Calculated properties

Compound; Space group; Case; experimental value; Functional; Remark; Result
Bi₂O₆RuV; #123; -; -; CHGNet 0.3.0 (machine-learned potential); -; lowest q = 0 optical phonon frequency ν_opt (minus sign if imaginary) -225.4 1/cm
sodium thioarsenite (Na₃AsS₃); #161; -; -; SevenNet-0 (machine-learned potential); -; lowest q = 0 optical phonon frequency ν_opt (minus sign if imaginary) 60.42 1/cm
HfZr; P-6m2; -; -; PBEsol; -; lowest q = 0 optical phonon frequency ν_opt (minus sign if imaginary) 80.56 1/cm
CsCl-type MnNi; -; biaxially strained by +1% in the (001) plane; -; PET-OMat-S (machine-learned potential); -; lowest q = 0 optical phonon frequency ν_opt (minus sign if imaginary) 238.3 1/cm
IrPtSi2; Pmm2; -; -; PBEsol; -; lowest q = 0 optical phonon frequency ν_opt (minus sign if imaginary) 98.42 1/cm
As₂Ni₂Sr; #139; biaxially strained by +3% in the (001) plane; -; RPBE; -; lowest q = 0 optical phonon frequency ν_opt (minus sign if imaginary) 44.51 1/cm
Ruddlesden-Popper O₄Sr₂Zr; -; -; -; rigid-ion Morse (force field); -; lowest q = 0 optical phonon frequency ν_opt (minus sign if imaginary) 73.35 1/cm
SSe₂Zn₃; #119; -; -; PBE; -; lowest q = 0 optical phonon frequency ν_opt (minus sign if imaginary) 64.01 1/cm
C₂NbSc; #123; -; -; PBE; -; lowest q = 0 optical phonon frequency ν_opt (minus sign if imaginary) 181.5 1/cm
tetragonal strontium magnesium molybdate; -; +2.4% uniaxial deformation along [100]; -; PBEsol; -; lowest q = 0 optical phonon frequency ν_opt (minus sign if imaginary) -64.43 1/cm
Cl₄PdTl₂; #123; -; -; PBE; -; lowest q = 0 optical phonon frequency ν_opt (minus sign if imaginary) 25.34 1/cm
GeO₆PbTi₂; #123; -; -; MACE-MPA-0 (machine-learned potential); -; lowest q = 0 optical phonon frequency ν_opt (minus sign if imaginary) -227.7 1/cm
ordered Cs₀.₅K₀.₅Br; #164; -; -; PBE; -; "lowest q = 0 optical phonon frequency ν_opt (minus sign if imaginary) 47.22 1/cm; direction-averaged optical dielectric constant 2.533"
CaCdSn₂; #123; ε_biax = +2.4% in the (001) plane, all other strains zero; -; PBE; -; lowest q = 0 optical phonon frequency ν_opt (minus sign if imaginary) 30.78 1/cm
molybdenum ditelluride (MoTe₂); -; 2D form, uniaxial strain of +0.8% in the sheet plane, transverse to the shortest primitive vector; -; PBEsol; -; lowest q = 0 optical phonon frequency ν_opt (minus sign if imaginary) 117.6 1/cm
Ta2O5; P21/m; -; -; r2SCAN+rVV10; doubtful: it relaxed to a cell whose proportions differ from the given one's by over 8%; lowest q = 0 optical phonon frequency ν_opt (minus sign if imaginary) -109.9 1/cm
silicon carbide (SiC); #44; -; -; SevenNet-0 (machine-learned potential); -; lowest q = 0 optical phonon frequency ν_opt (minus sign if imaginary) 222.8 1/cm
hcp yttrium; -; biaxially strained by +1.2% in the (0001) plane; -; PBEsol; -; lowest q = 0 optical phonon frequency ν_opt (minus sign if imaginary) 92.64 1/cm
Ga2S2Te; I41md; +2.4% biaxial strain in the (001) plane; -; PBEsol; -; "lowest q = 0 optical phonon frequency ν_opt (minus sign if imaginary) 42.88 1/cm; direction-averaged optical dielectric constant 6.644; long-wavelength index of refraction (isotropic average) 2.578; birefringence Δn (ne − no) -0.118"
ordered CsI₀.₅Br₀.₅; #225; biaxially strained by -1.6% in the (001) plane; -; PBE; -; lowest q = 0 optical phonon frequency ν_opt (minus sign if imaginary) 48.57 1/cm
CuAu-ordered In₀.₅Ga₀.₅P; -; biaxially strained by -2% in the (001) plane; -; PBE; -; lowest q = 0 optical phonon frequency ν_opt (minus sign if imaginary) 78.98 1/cm
MoSeTe; -; 2D form, in-plane εxx = εyy = +0.5%; -; PBE; -; lowest q = 0 optical phonon frequency ν_opt (minus sign if imaginary) 133.0 1/cm
sodium sulfide (Na₂S); #225; -; -; LDA; -; lowest q = 0 optical phonon frequency ν_opt (minus sign if imaginary) 198.5 1/cm
CaF2; Fm-3m; -; electronic permittivity = 2.06; LDA; -; "lowest q = 0 optical phonon frequency ν_opt (minus sign if imaginary) 281.2 1/cm; direction-averaged optical dielectric constant 2.374"